r2SCAN gives Cs2Mo2O5(HAsO4)2·H2O [P-1] a calculated Eg^dir of 3.84 eV.

HSE06 predicts that Ag3Bi3ZrSe8 [R-3m] has a calculated Eg^dir of 1.59 eV, a calculated band gap in the presence of spin-orbit coupling of 0.57 eV and a calculated spin-orbit-corrected direct band-gap energy of 1.11 eV.

r2SCAN+rVV10 predicts that Na2InGaTe4 [I-4] has a calculated Eg^dir of 1.87 eV and a calculated band gap in the presence of spin-orbit coupling of 1.70 eV.

HSE06 gives CuFeSe2 [P-42m] a calculated Eg^dir of 1.64 eV.